DFT results

## layered hexagonal (held flat) ZnO with Mn on 25% of the cation sites, stress-free, one quasi-random Zn36Mn12O48 cell
r²SCAN results
remark: not checked against measurements; an electronic state is unsure; a structure has almost no gap, so the k-mesh may be too coarse; sensitive to the k-mesh or electronic state
energy relative to the wurtzite phase: 91.6 meV per formula unit

## (Na, Sc) co-doped layered hexagonal ZnO with 8.33% Na and 8.33% Sc on the cation sites, layers held flat, fully relaxed Zn40Na4Sc4O48 supercell, one special quasi-random structure
GGA-PBEsol results
remark: not checked against measurements
energy relative to the wurtzite phase: 64.0 meV per formula unit